Hf2Mn2Al (space group P4/mbm)
functional: DFT (r2SCAN)
electric field gradient Vzz at Hf: 10.2 ×10²¹ V/m²
quadrupole asymmetry parameter for hafnium: 0.92
Hf quadrupolar coupling constant CQ (absolute value): 835 MHz
maximum hafnium nuclear quadrupole resonance (NQR) frequency: 163 MHz
electric field gradient Vzz at Mn: 2.28 ×10²¹ V/m²
quadrupole asymmetry parameter for manganese: 0.27

hexagonal Sc6NiP2 (space group P-62m)
functional: DFT (r2SCAN)
electric field gradient Vzz at Ni: 5.53 ×10²¹ V/m²
quadrupole asymmetry parameter for nickel: 0.00
Ni quadrupolar coupling constant CQ (absolute value): 21.7 MHz
maximum nickel nuclear quadrupole resonance (NQR) frequency: 10.8 MHz
electric field gradient Vzz at P: -0.22 ×10²¹ V/m²
quadrupole asymmetry parameter for phosphorus: 0.00

orthorhombic CaCuO2 (space group Pnma)
functional: r2SCAN+U
electric field gradient Vzz at Ca: 1.48 ×10²¹ V/m²
quadrupole asymmetry parameter for calcium: 0.87
Ca quadrupolar coupling constant CQ (absolute value): 1.46 MHz
maximum calcium nuclear quadrupole resonance (NQR) frequency: 0.287 MHz
electric field gradient Vzz at Cu: 13.6 ×10²¹ V/m²
quadrupole asymmetry parameter for copper: 0.80

TlMnRhSe3 (space group Cmcm)
functional: DFT (r2SCAN)
electric field gradient Vzz at Rh: 1.87 ×10²¹ V/m²
quadrupole asymmetry parameter for rhodium: 0.27

monoclinic C13H19NO3 (space group P21)
functional: r2SCAN+rVV10
electric field gradient Vzz at N: -10.9 ×10²¹ V/m²
quadrupole asymmetry parameter for nitrogen: 0.08
N quadrupolar coupling constant CQ (absolute value): 5.36 MHz
maximum nitrogen nuclear quadrupole resonance (NQR) frequency: 4.13 MHz

monoclinic RbFe2AuI8 (space group C2/m)
functional: r2SCAN+U+rVV10
electric field gradient Vzz at Rb: -2.94 ×10²¹ V/m²
quadrupole asymmetry parameter for rubidium: 0.20
Rb quadrupolar coupling constant CQ (absolute value): 9.50 MHz
maximum rubidium nuclear quadrupole resonance (NQR) frequency: 4.78 MHz
electric field gradient Vzz at Fe: 6.10 ×10²¹ V/m²
quadrupole asymmetry parameter for iron: 0.11

orthorhombic CsK2PdO2 (space group Pnnm)
functional: r2SCAN+rVV10
electric field gradient Vzz at Cs: 17.3 ×10²¹ V/m²
quadrupole asymmetry parameter for cesium: 0.20
Cs quadrupolar coupling constant CQ (absolute value): 1.44 MHz
maximum cesium nuclear quadrupole resonance (NQR) frequency: 0.307 MHz
electric field gradient Vzz at K: 3.91 ×10²¹ V/m²
quadrupole asymmetry parameter for potassium: 0.14

trigonal ordered Rb1.5K0.5SeO3 (space group P-3m1)
functional: DFT (r2SCAN)
electric field gradient Vzz at O: 13.5 ×10²¹ V/m²
quadrupole asymmetry parameter for oxygen: 0.10
O quadrupolar coupling constant CQ (absolute value): 8.33 MHz
maximum oxygen nuclear quadrupole resonance (NQR) frequency: 2.49 MHz

orthorhombic YIrGa2 (space group Cmcm)
functional: DFT (r2SCAN)
electric field gradient Vzz at Y: -8.13 ×10²¹ V/m²
quadrupole asymmetry parameter for yttrium: 0.74
electric field gradient Vzz at Ga: 6.21 ×10²¹ V/m²
quadrupole asymmetry parameter for gallium: 0.09
Ga quadrupolar coupling constant CQ (absolute value): 25.7 MHz
maximum gallium nuclear quadrupole resonance (NQR) frequency: 12.9 MHz

Mg3Ni4Ga (space group I4/mmm)
functional: DFT (r2SCAN)
electric field gradient Vzz at Ni: 0.21 ×10²¹ V/m²
quadrupole asymmetry parameter for nickel: 0.12
Ni quadrupolar coupling constant CQ (absolute value): 0.836 MHz
maximum nickel nuclear quadrupole resonance (NQR) frequency: 0.419 MHz
electric field gradient Vzz at Ga: 0.68 ×10²¹ V/m²
quadrupole asymmetry parameter for gallium: 0.00

RbNaTcF6 (space group P-31c)
functional: DFT (r2SCAN)
electric field gradient Vzz at F: 10.3 ×10²¹ V/m²
quadrupole asymmetry parameter for fluorine: 0.08

hexagonal LiSmGe (space group P-62m)
functional: DFT (r2SCAN)
electric field gradient Vzz at Li: 0.05 ×10²¹ V/m²
quadrupole asymmetry parameter for lithium: 0.35
Li quadrupolar coupling constant CQ (absolute value): 0.047 MHz
maximum lithium nuclear quadrupole resonance (NQR) frequency: 0.024 MHz

BaMg2Ge2 (space group P4/nmm)
functional: DFT (r2SCAN)
electric field gradient Vzz at Ba: 3.09 ×10²¹ V/m²
quadrupole asymmetry parameter for barium: 0.00
Ba quadrupolar coupling constant CQ (absolute value): 17.6 MHz
maximum barium nuclear quadrupole resonance (NQR) frequency: 8.81 MHz

hexagonal Ca2CuGe3 (space group P6/mmm)
functional: DFT (r2SCAN)
electric field gradient Vzz at Cu: 3.77 ×10²¹ V/m²
quadrupole asymmetry parameter for copper: 0.00
Cu quadrupolar coupling constant CQ (absolute value): 20.1 MHz
maximum copper nuclear quadrupole resonance (NQR) frequency: 10.0 MHz
electric field gradient Vzz at Ge: 6.12 ×10²¹ V/m²
quadrupole asymmetry parameter for germanium: 0.24

monoclinic BaIn3Bi4 (space group C2/m)
functional: r2SCAN+rVV10
electric field gradient Vzz at Ba: -3.36 ×10²¹ V/m²
quadrupole asymmetry parameter for barium: 0.45
Ba quadrupolar coupling constant CQ (absolute value): 19.2 MHz
maximum barium nuclear quadrupole resonance (NQR) frequency: 9.91 MHz

monoclinic Hf2Cr3Fe (space group C2/m)
functional: DFT (r2SCAN)
electric field gradient Vzz at Hf: -3.85 ×10²¹ V/m²
quadrupole asymmetry parameter for hafnium: 0.59
Hf quadrupolar coupling constant CQ (absolute value): 314 MHz
maximum hafnium nuclear quadrupole resonance (NQR) frequency: 64.8 MHz
electric field gradient Vzz at Fe: -4.99 ×10²¹ V/m²
quadrupole asymmetry parameter for iron: 0.85